According to r2SCAN + harmonic transition-state theory, B_i diffusion in Nb (Im-3m, No. 229) (p(B2H6) = p(H2) = 1 bar, assuming a dilute solution and no compound formation) (remark: this method missed its lab check on diffusivities; beyond the dilute limit, so only a formal value) has a log10 of the permeability in atoms/(m s) (100 °C) of 18.2, a log10 of the permeability in atoms/(m s) (400 °C) of 22.4 and a log10 of the permeability in atoms/(m s) (800 °C) of 24.6.
According to RPBE + harmonic transition-state theory on rescaled r2SCAN geometries and vibrations, H migration by the interstitial mechanism in Ta (P42/mnm) (no tunneling, in the fastest direction, nearly isotropic, under 1 bar of H2, as if the solution stayed dilute and no compound formed) (remark: the same calculation in r2SCAN missed its lab check on activation energies; beyond the dilute limit, so only a formal value) has a log10 of the permeability in atoms/(m s) (100 °C) of 17.8 and a log10 of the permeability in atoms/(m s) (400 °C) of 18.2.
According to r2SCAN + harmonic transition-state theory, S_i diffusion in Ni2Si (Pnma, No. 62) (fastest direction: [010], at 1 bar H2S and 1 bar H2, dilute limit, compound formation neglected) (remark: not checked against measurements; the small cell strains the interstitial, raising its energy; the small cell strains the saddle, raising its energy; an unconverged hop may be higher) has a log10 of the permeability in atoms/(m s) (100 °C) of -45.7, a log10 of the permeability in atoms/(m s) (400 °C) of -16.8 and a log10 of the permeability in atoms/(m s) (800 °C) of -3.3.
At the RPBE + harmonic transition-state theory on rescaled r2SCAN geometries and vibrations level, O_i diffusion in MoSi2 (I4/mmm, No. 139) (1 bar O2 atmosphere, fastest transport direction, lying in the (001) plane, ideal dilute solution assumed, compound formation excluded) (remark: not checked against measurements) shows a log10 of the permeability in atoms/(m s) (100 °C) of -13.1, a log10 of the permeability in atoms/(m s) (400 °C) of 0.9 and a log10 of the permeability in atoms/(m s) (800 °C) of 7.5.
At the RPBE + harmonic transition-state theory on rescaled r2SCAN geometries and vibrations level, I migration by the interstitial mechanism in TiAl3 (I4/mmm) (at rest I takes a site of Al and pushes that atom out, in the fastest direction, nearly isotropic, under 1 bar of I2, as if the solution stayed dilute and no compound formed) (remark: not checked against measurements; the lowest interstitial has a host atom off its site, which may take a high barrier to reach; a lower, broken-up form of the interstitial isn't counted; the small cell strains the saddle, raising its energy; one saddle of the network is mostly a move of host atoms, with an assumed prefactor; a lower path may have been missed; reaching this path from the most stable site may cost more) shows a log10 of the permeability in atoms/(m s) (100 °C) of -81.6, a log10 of the permeability in atoms/(m s) (400 °C) of -37.6 and a log10 of the permeability in atoms/(m s) (800 °C) of -17.1.
At the r2SCAN+rVV10 + harmonic transition-state theory on rescaled r2SCAN geometries and vibrations level, F_i diffusion in HfC (Fm-3m, No. 225) (lowest-energy state has F occupying a C site with that C displaced, partial pressures of HF and H2 both 1 bar, assuming dilute solution and no compound) (remark: not checked against measurements; reaching this path from the most stable site may cost more) shows a log10 of the permeability in atoms/(m s) (100 °C) of -58.2, a log10 of the permeability in atoms/(m s) (400 °C) of -24.3 and a log10 of the permeability in atoms/(m s) (800 °C) of -8.5.
At the r2SCAN+rVV10 + harmonic transition-state theory on rescaled r2SCAN geometries and vibrations level, He_i diffusion in AlCo (Pm-3m, No. 221) (p(He) = 1 bar, dilute-solution approximation, compound formation neglected) (remark: not checked against measurements; run without spin, though r2SCAN would give the crystal moments; the barrier differs much at the rougher settings that chose the path) shows a log10 of the permeability in atoms/(m s) (100 °C) of -67.4, a log10 of the permeability in atoms/(m s) (400 °C) of -29.9 and a log10 of the permeability in atoms/(m s) (800 °C) of -12.4.
At the r2SCAN + harmonic transition-state theory level, I_i diffusion in Ni3Si (Pm-3m, No. 221) (lowest-energy state has I occupying a Si site with that Si displaced, partial pressures of HI and H2 both 1 bar, assuming dilute solution and no compound) (remark: not checked against measurements; the lowest interstitial has a host atom off its site, which may take a high barrier to reach; the whole cell distorts with the interstitial, so it may depend much on the cell's size; the small cell strains the interstitial, raising its energy; the small cell strains the saddle, raising its energy; one saddle of the network is mostly a move of host atoms, with an assumed prefactor; a lower path may have been missed; reaching this path from the most stable site may cost more) shows a log10 of the permeability in atoms/(m s) (100 °C) of -119.6, a log10 of the permeability in atoms/(m s) (400 °C) of -58.8 and a log10 of the permeability in atoms/(m s) (800 °C) of -30.5.
At the RPBE + harmonic transition-state theory on rescaled r2SCAN geometries and vibrations level, He_i diffusion in AlTi2C (P63/mmc, No. 194) ((001) plane, fastest direction, P_He = 1 bar, dilute-solution assumption, ignoring compound formation) (remark: not checked against measurements) shows a log10 of the permeability in atoms/(m s) (100 °C) of -24.6, a log10 of the permeability in atoms/(m s) (400 °C) of -6.5 and a log10 of the permeability in atoms/(m s) (800 °C) of 2.0.
At the PBEsol + harmonic transition-state theory on rescaled r2SCAN geometries and vibrations level, F_i diffusion in NiSi2 (Fm-3m, No. 225) (p(F2) = 1 bar, dilute-solution approximation, compound formation neglected) (remark: not checked against measurements; beyond the dilute limit, so only a formal value) shows a log10 of the permeability in atoms/(m s) (100 °C) of 10.4, a log10 of the permeability in atoms/(m s) (400 °C) of 14.0 and a log10 of the permeability in atoms/(m s) (800 °C) of 15.8.
According to r2SCAN + harmonic transition-state theory, O_i diffusion in NbC (Fm-3m, No. 225) (resting configuration: O substitutes for C and expels it, in O2 gas at 1 bar, ideal dilute solution without compound formation) (remark: not checked against measurements; the defect's cell may have distorted, which slightly raises its energy; reaching this path from the most stable site may cost more) has a log10 of the permeability in atoms/(m s) (100 °C) of -19.2, a log10 of the permeability in atoms/(m s) (400 °C) of -2.7 and a log10 of the permeability in atoms/(m s) (800 °C) of 5.0.
According to r2SCAN+rVV10 + harmonic transition-state theory on rescaled r2SCAN geometries and vibrations, F_i diffusion in Nb2N (P-31m, No. 162) (fastest diffusion direction, in the (001) plane, p(HF) = p(H2) = 1 bar, assuming a dilute solution and no compound formation) (remark: not checked against measurements; one hop wasn't confirmed by a DFT saddle, so a barrier may be higher) has a log10 of the permeability in atoms/(m s) (100 °C) of -16.4, a log10 of the permeability in atoms/(m s) (400 °C) of -1.4 and a log10 of the permeability in atoms/(m s) (800 °C) of 5.6.